Calculated properties

At the r2SCAN+rVV10 level, Tm₃TiBi₅ (P6₃/mcm, #193) (remark: 4f moments left out) shows a magnetic moment of 0.00 Bohr magnetons per atom.
According to DFT (r2SCAN), Rb₂LiFe₂S₄ (C2/m, #12) has a formation enthalpy of -1.11 eV/atom.
At the r2SCAN+U level, K₂CrRhF₆ (Fm-3m, #225) shows a largest atom-resolved magnetic moment of 2.50 μ_B, a volume magnetization μ0M of 0.39 T and a ferromagnetic stabilization energy relative to the lowest competing magnetic order of 27 meV per magnetic atom.
At the r2SCAN+rVV10 level, VCl₂·2H₂O (C2/m, #12) shows a ρ of 2.42 g/cm³ and an E_coh of 3.84 eV/atom.
According to r2SCAN+U, K₂AgCoF₆ (C2/m, #12) has an average volume per atom of 15.0 Å3/atom.
At the hybrid DFT (HSE06) level, Ba₂FeSbO₆ (Fm-3m, #225) shows an average volume per atom of 13.2 Å3/atom.
At the DFT-PBE level, TbCuGa (Pnma, #62) shows a ρ of 8.38 g/cm³, a decomposition energy (negative if stable) of -29 meV atom⁻¹ and a density of states at the Fermi level of 0.62 per eV per atom.
According to DFT (r2SCAN), dolomite-type MgCd(CO₃)₂ (R-3, #148) has an electronic part of the relative permittivity at the r²SCAN level of 2.92.
According to r2SCAN+rVV10, Rb₃VCl₅ (P6₃/mcm, #193) has a largest atom-resolved magnetic moment of 2.49 μ_B, a volume magnetization μ0M of 0.00 T and a ferromagnetic stabilization energy relative to the lowest competing magnetic order of -32 meV per magnetic atom.
According to DFT (r2SCAN), europium thiosilicate (P2₁/m, #11) has a largest atom-resolved magnetic moment of 6.88 μ_B, a volume magnetization μ0M of 0.98 T and a ferromagnetic stabilization energy relative to the lowest competing magnetic order of 2 meV per magnetic atom.
At the r2SCAN+U level, Tl₄Cr₈O₂₅ (P1, #1) shows a calculated smallest direct gap of 1.03 eV.
At the hybrid DFT (HSE06) level, HfTiN₂Cl₂ (P2/c, #13) shows a calculated smallest direct gap of 2.24 eV.